First-principles data

crystal & symmetry & system & method & remark & result \\
\hline
hydroxylated (001) surface of anatase TiO$_2$ with 4.7 terminal OH groups per nm² & - & surface Ti atom (bonded to 5 O; 1.7 Å below the surface's top heavy atom; one of 9 alike) & r²SCAN+rVV10 & the real surface's full reconstruction is left out & shortest bond length Ti-O 1.82 Å; longest bond length Ti-O 1.93 Å \\
diamond cubic elemental silicon & Fd-3m & substitutional Au, charge 0, spin 1/2, about C1 symmetry, nucleus: Si with 4 Si at 2.35 to 2.36 Å, 7.79 Å from the atom with the most spin & DD-PBE0 on HSE06 geometries & not the lowest state that a search found; the ground state is unsure; the isotropic part lacks core polarization & isotropic ²⁹Si hyperfine coupling a -17.4 MHz; axial ²⁹Si hyperfine coupling b (A∥ = a + 2b) -4.11 MHz \\
clean m-ZrO$_2$(-111) & - & C atom (in C2H3O2; bonded to 3 H and C) of reacted acetic acid (split into C2H3O2 (on Zr) and H (on O)), adsorbate coverage of 0.75 per nm² & r²SCAN+rVV10 & other products may be lower & bond length C-H 1.09 Å; bond length C-C 1.50 Å; height above the adsorbate-free surface's top heavy atom 3.0 Å \\
hydroxylated monoclinic HfO$_2$(-111) surface (2.3 terminal OH/nm², 2.3 bridging OH/nm²) & - & O atom (in C2H7HfO3; bonded to C and Hf, and to Hf of the surface; one of 2 alike) of the adsorbed product of the step O-Hf(OMe)3* + H2O → O-Hf(OH)(OMe)2* + MeOH (earlier: Hf(OMe)4 monomer binds at O-H and loses OMe as MeOH), adsorbate coverage of 0.76 per nm² & r²SCAN on r²SCAN+rVV10 geometries & the product may have lower forms & Bader charge of O (ground state) -1.25 e; Bader charge of O (with the core hole, counting its charge) -0.73 e; adsorbate's gain of Bader electrons with the core hole (which overstates the charge transfer) 0.22; range of the initial-state O 1s shifts over the like atoms (highest less lowest) 0.21 eV \\
e + RhBr(CO) → Br + Rh(CO)+ + 2e (dissociative ionization, gas phase) & - & - & B2GP-PLYP-D3(BJ)//ωB97X-D3(BJ) & not checked against measurements & thermochemical threshold energy at 0 K 10.63 eV \\
tetragonal HfSiO$_4$ (hafnium(IV) silicate) & I4$_1$/amd & pair made of N on the O site and an interstitial H atom, charge -1, spin 1/2, about C1 symmetry, nucleus: O with 1 Si at 1.61 Å and 2 Hf at 2.18 Å, 2.18 Å from the atom with the most spin & DD-PBE0 on HSE06 geometries & this charge is never the stable one; the sign means little, as η is near 1 & quadrupole coupling eQVzz/h of ¹⁷O -2.74 MHz \\
rutile TiO2 with 1 Al for Ti and 1 Ta for Ti in 8 formula units & - & lowest arrangement found, (110) film clamped to the lattice of IrO2, space group Cm, the ideal rutile cell's axes a ≤ b, single domain at 0 K and fixed strain & DFT (LDA) & the same calculation in r2SCAN+rVV10 missed its lab check; for one orientation of the dopants; seems to include a switch that may be irreversible; the cell is polar, so this may be a frozen ferroelectric's response; undoped rutile TiO2 comes out much too soft & permittivity between fields of ±1 MV/cm (normal to the film) 183; polarization induced by 1 MV/cm (normal to the film, in the stiffer sense) 7.97 μC/cm²; energy density stored at 1 MV/cm (normal to the film, in the stiffer sense) 3.97 J/cm³ \\
a-Si$_3$N$_4$ with 4.3 NH$_2$/nm² and 4.3 NH/nm² & - & reaction [C4H10N]H* + RuO4 → [C4H10N]ORuO2(OH)* at a full inhibitor layer of butylamine (bound by BuNH2 → C4H11N*; 1.7 per nm²), less one molecule per cell,, in-plane cell area 1.16 nm², pressure of the gas 10 Pa & transition-state theory on rev-vdW-DF2//r²SCAN+rVV10 & not checked against measurements; a higher saddle may lie on the way; a lower path may exist; an unconfirmed saddle; its edge-sharing tetrahedra may be unusually reactive; one patch of a glass that a learned potential made; the adsorbed precursor is ionized, so this holds only at about one per cell; the slab has a lower form; with estimated vibrations & log10 of the net rate per site in s⁻¹, ignoring competing reactions (150 °C) -1.5; log10 of the net rate per site in s⁻¹, ignoring competing reactions (250 °C) -1.3; log10 of the net rate per site in s⁻¹, ignoring competing reactions (350 °C) -1.1 \\
cubic GaSb (gallium(III) antimonide) & F-43m & substitutional Ca on the Ga site at the (111) intrinsic stacking fault, q = -1 & HSE06 on r²SCAN geometries & not checked against measurements & segregation energy (on the site nearest the fault plane, negative if bound, from the side of the polar fault on which the guest's energy is lower) -0.131 eV \\
gas-phase reaction GeEt4 + NH3 → GeEt3(NH2) + C2H6 & - & - & transition-state theory on PBE0-D3(BJ) & not checked against measurements; the barrier from the reactants' complex may be much higher & log10 of the rate per molecule in s⁻¹ under 100 Pa of the co-reactant (200 °C) -21.9; log10 of the rate per molecule in s⁻¹ under 100 Pa of the co-reactant (300 °C) -17.5; log10 of the rate per molecule in s⁻¹ under 100 Pa of the co-reactant (400 °C) -14.4 \\
the gas-phase dissociation NbFCl2 → NbFCl + Cl & - & - & ωB97M-V//ωB97X-D3(BJ) & not checked against measurements & bond dissociation energy at 0 K 4.44 eV \\
monoclinic ordered Hf$_{0.5}$Zr$_{0.5}$O$_2$ & Pc & pair made of Ga on the Hf site and N on the O site, polar orthorhombic phase, Hf and Zr in alternate (001) planes, charge +2, at a 4-fold site of O, C1 symmetry, atom: the defect's N, with 2 O, 1 Ga and 2 Zr as neighbours & DFT (r2SCAN) & - & on-site force constant (stiffest axis, with all other atoms held) 32.0 eV/Å²; on-site force constant (middle axis, with all other atoms held) 18.5 eV/Å²; on-site force constant (softest axis, with all other atoms held) 16.9 eV/Å² \\